1. tetragonal Ni2MnMg (space group P4/mmm): r2SCAN with spin–orbit coupling Mn orbital magnetic moment (spin quantization axis along c) 0.014 μ_B, orbital moment of Mn for a-axis magnetisation 0.014 μ_B
2. tetragonal FeFr2F6 (space group I4/mmm): r2SCAN with spin–orbit coupling Fe orbital magnetic moment (spin quantization axis along c) 0.020 μ_B
3. orthorhombic FeTaZr (space group Imma): r2SCAN with spin–orbit coupling Zr orbital moment for magnetization along the b axis -0.003 μ_B, Zr orbital magnetic moment (spin quantization axis along c) -0.014 μ_B, Fe orbital magnetic moment (spin quantization axis along c) 0.034 μ_B
4. tetragonal Sn4VHf (space group I4/mcm): r2SCAN with spin–orbit coupling Hf orbital magnetic moment (spin quantization axis along c) -0.039 μ_B, Sn orbital magnetic moment (spin quantization axis along c) -0.005 μ_B, orbital moment of Hf for a-axis magnetisation -0.038 μ_B
5. monoclinic Ti2ZrTe4 (space group C2/m): r2SCAN with spin–orbit coupling orbital contribution to the Zr magnetic moment with spins oriented along [0.08 0 1] -0.008 μ_B, orbital contribution to the Ti magnetic moment with spins oriented along [0.08 0 1] -0.010 μ_B
6. tetragonal RhFeYGe2 (space group I-4m2): r2SCAN with spin–orbit coupling Fe orbital magnetic moment (spin quantization axis along c) 0.054 μ_B, Rh orbital magnetic moment (spin quantization axis along c) 0.014 μ_B, μ_orb of Fe (spins ∥ [1 −1 0]) 0.070 μ_B, μ_orb of Rh (spins ∥ [1 −1 0]) 0.011 μ_B
7. tetragonal PtRuNi6 (space group P4/mmm): r2SCAN with spin–orbit coupling Ru orbital magnetic moment (spin quantization axis along c) 0.064 μ_B, orbital moment of Ru for a-axis magnetisation 0.064 μ_B
8. FeRuIr2 (space group Pmmm): r2SCAN with spin–orbit coupling orbital moment of Fe for a-axis magnetisation 0.081 μ_B